Simulation summary

formula  case  method  remark  result
surface reaction HCN_ads → CH_ads + N_ads on C54-type TiSi2(131) terminated by both Si and Ti atoms (axis convention a < b < c)  -  rev-vdW-DF2  not checked against measurements; the surface itself rearranges  reaction energy for separately adsorbed reactants and products -1.11 eV
(0001)-oriented α-Al2O3 with its surface hydroxylated to 15.3 bridging OH per nm²  O atom (in C2H6AlO3; bonded to C and O; accepting an H bond from O) of the adsorbed product of the step O-AlMe2* + O3 → O-AlMe(OOOMe)* (earlier: AlMe3 monomer binds at O-H and loses Me as CH4), surface coverage 0.73 nm⁻²  r2SCAN ΔSCF on r2SCAN+rVV10 geometries  its lab check passed, but had no case like this; the product may have lower forms; less sure, as electrons probably drifted into a level that the hole pulls down  binding energy E_b of the oxygen 1s level with respect to the vacuum level of the surface without adsorbates (calibrated to one measured line) 537.56 eV; XPS chemical shift of O 1s from the substrate component 3.32 eV; final-state term of ΔE_B(O 1s) relative to the substrate peak 0.10 eV